| Crystal | Space group | System | Functional | Remark | Static relative permittivity |
|---|---|---|---|---|---|
| HMgPRa | P3m1, trigonal | -1% biaxial strain in the (0001) plane | r2SCAN+D3(BJ) | - | 13.5 |
| BeHgS4Zn2 | R3m, rhombohedral | -1.5% uniaxial strain along [1-100] | DFT (PBEsol) | doubtful | 11.3 |
| BrCa2IO | C2/m, monoclinic | - | r2SCAN+D4 | - | 7.2 |
| spinel Al2CdO4 | - | - | PBEsol+D4 | - | 9.4 |
| Ag3KSe4Sn | P-43m, cubic | - | DFT (PBEsol) | doubtful | 11.3 |
| Al5PAs2Sb2 | Imm2 | - | DFT (PBEsol) | doubtful | 12.4 |
| MgGaAlSeS2Te | P1 | +0.8% biaxial strain in the (001) plane | DFT (PBEsol) | - | 9.4 |
| BaNbO6Sb | Cm, monoclinic | - | DFT (PBEsol) | - | 14.0 |
| Rb2WO2F4 | C2/m | on the lattice of K2WO2F4 | DFT (PBEsol) | - | 8.7 |
| ZnSiSbAs | I212121 | - | DFT (r2SCAN) | doubtful | 14.4 |
| Cd2Mg2SSe3 | P3m1, trigonal | -1% biaxial strain in the (11-20) plane | DFT (r2SCAN) | - | 7.9 |
| AsB5Bi2P2 | C2, monoclinic | at 20 GPa | DFT (PBEsol) | - | 13.1 |